Computed values

Compound & Functional & Remark & Binding energy at the global-minimum site with respect to the free atom, positive if bound [eV] & Energy at the penetration transition state, referenced to the free atom [eV] & Energy at the global minimum site vs. adatom on the pristine sheet [eV] & Energy difference between the penetration transition state and an adatom on the pristine sheet, positive if the transition state is higher [eV] \\
\hline
individual Pb atom on a free-standing 1H-WSe2 membrane with a single-atom W vacancy & rev-vdW-DF2 on r2SCAN+rVV10 geometries & the same calculation in r2SCAN+rVV10 missed its lab check & 3.11 & -1.73 & -2.17 & -0.78 \\